DFT results

With PBEsol+DMFT at 600 K with a fixed double counting, we obtain for Co3Rh4Ga (Im-3m) (double counting: fixed, kelvin: 600) a percentage of magnetic-ion-derived states at the poorer edge of the DMFT gap E_g, reported as 0 if E_g is zero or set by a wide band of 0.0 % and a mean long-time local moment on cobalt in dynamical mean-field theory of 1.7 μB.

Calculations on CuF₃ (R3̄c) (double counting: following, kelvin: 600) with PBEsol+DMFT at 600 K yield a percentage of magnetic-ion-derived states at the poorer edge of the DMFT gap E_g, reported as 0 if E_g is zero or set by a wide band of 41 %.

Calculations on CdMnO2 (I-42d) (double counting: following, kelvin: 600) with PBEsol+DMFT at 600 K yield a percentage of magnetic-ion-derived states at the poorer edge of the DMFT gap E_g, reported as 0 if E_g is zero or set by a wide band of 0.0 %.

With PBEsol+DMFT at 600 K with a fixed double counting, we obtain for RuSr₃N₃ (P6₃/m) (double counting: fixed, kelvin: 600) a percentage of magnetic-ion-derived states at the poorer edge of the DMFT gap E_g, reported as 0 if E_g is zero or set by a wide band of 0.0 %.

Calculations on Mn₂Li₆O₅ (C2) (double counting: following, kelvin: 600) with PBEsol+DMFT at 600 K yield a percentage of magnetic-ion-derived states at the poorer edge of the DMFT gap E_g, reported as 0 if E_g is zero or set by a wide band of 34 %.

With PBEsol+DMFT at 600 K, we obtain for MnPbO₂ (Pnma) (double counting: following, kelvin: 600) a percentage of magnetic-ion-derived states at the poorer edge of the DMFT gap E_g, reported as 0 if E_g is zero or set by a wide band of 1 % and a mean long-time local moment on manganese in dynamical mean-field theory of 4.8 μB.

Calculations on orthorhombic NiYO₃ (double counting: following, kelvin: 600) with PBEsol+DMFT at 600 K yield a percentage of magnetic-ion-derived states at the poorer edge of the DMFT gap E_g, reported as 0 if E_g is zero or set by a wide band of 0.0 %.

With PBEsol+DMFT at 600 K, we obtain for cubic perovskite VSrO₃ (double counting: following, kelvin: 600) a percentage of magnetic-ion-derived states at the poorer edge of the DMFT gap E_g, reported as 0 if E_g is zero or set by a wide band of 0.0 %.

With PBEsol+DMFT at 600 K, we obtain for BaCo₃V₂O₁₀H₂ (R3̄m) a percentage of magnetic-ion-derived states at the poorer edge of the DMFT gap E_g, reported as 0 if E_g is zero or set by a wide band of 5 % and a mean long-time local moment on cobalt in dynamical mean-field theory of 2.8 μB.

Calculations on CoMnSi (P6̄2m) (double counting: fixed, kelvin: 600) with PBEsol+DMFT at 600 K with a fixed double counting yield a percentage of magnetic-ion-derived states at the poorer edge of the DMFT gap E_g, reported as 0 if E_g is zero or set by a wide band of 0.0 %.

Calculations on MoTiBa₂O₆ (P4/mmm) (double counting: following, kelvin: 600) with PBEsol+DMFT at 600 K yield a percentage of magnetic-ion-derived states at the poorer edge of the DMFT gap E_g, reported as 0 if E_g is zero or set by a wide band of 0.0 %.

Calculations on Cr₂BrCl₃ (Pm) (double counting: following, kelvin: 600) with PBEsol+DMFT at 600 K yield a percentage of magnetic-ion-derived states at the poorer edge of the DMFT gap E_g, reported as 0 if E_g is zero or set by a wide band of 75 % and a mean long-time local moment on chromium in dynamical mean-field theory of 4.0 μB.